DFT results

Ta3Co3GaSiAs [C222]; r²SCAN; bulk modulus B 207 GPa